First-principles data

Compound	Case	Theory	Remark	Result
the gas-phase dissociation TeOBr2 → TeBr2 + O	-	r²SCAN-D4//ωB97X-D3(BJ)	not checked against measurements	dissociation energy at 0 K 3.85 eV
sellaite (magnesium difluoride)	P_{Mg} center	r²SCAN with HSE06 band edges	-	ZPL position for hole capture by a center of charge 0 6.10 eV; Franck–Condon relaxation energy on hole trapping by the 0 charge state 2.84 eV; average phonon energy for hole capture in charge state 0 42 meV; lower-bound Huang-Rhys factor for capture of a hole by the defect with charge 0 68.4; classical barrier ΔEb for non-radiative hole capture in the 0 charge state 0.93 eV; spectral width of the emission at T = 300 K (h⁺ capture, initial q = 0) 0.99 eV